DFT results

Compound & Symmetry & System & Method & Remark & Effective mass of electrons [m_0] \\
\hline
GeSi₇ & Cm & biaxial ε∥ = +0.8%, (010) plane & r²SCAN & doubtful & 0.27 \\
C₃₈H₅₂N₂Te₂ & P1̄ & - & r2SCAN+D4 & - & 2.07 \\
PbCd₄S₃Se₂ & R3m & - & r²SCAN & - & 0.21 \\
Zn2Hg2Se3S & Pm & - & r²SCAN & - & 0.06 \\
LiGaO₂ & R3̄m & - & GGA-PBEsol & - & 0.33 \\
Cs₂MnF₂Br₄ & I4/mmm & - & r²SCAN & - & 0.86 \\
Sb₄TeSe₃Cl₄ & P3m1 & biaxially strained by -2.4% in the (0001) plane, cell otherwise fixed & r2SCAN+D3(BJ) & - & 0.23 \\
In₇N₂P₅ & I4̄m2 & - & LAK & - & 0.05 \\
GeBiSe₃ & R3̄ & - & PBEsol+D3 & - & 0.12 \\
Y4Cu4Se3STe4 & Pm & - & r2SCAN+SOC & doubtful & 0.69 \\
C₆H₂₂N₂O₆P₂ & P2₁/c & - & TASK & - & 1.32 \\
Mg₅TeSe₄ & Immm & biaxial ε∥ = -1%, (100) plane & HSE & doubtful & 0.27 \\